Computed values

A Si dangling bond (backed by two Si and one Ge, a centre of the Pb family) with added F near the interface of SiO2 on Si0.5Ge0.5(001) strained to the silicon lattice (0.9 Å from interface 1 on the Si0.5Ge0.5 side) was studied in r²SCAN (remark: one site in one model; one charge is only metastable; a lower structure may be missing; the passivant doesn't stay bonded at the defect; the defect moves or rebonds away from this site; its rebonding leaves an atom further out short of a bond; the same calculation in HSE06 missed its lab check), where its E(0/-1) − EV, with EV of Si0.5Ge0.5 equals 1.91 eV.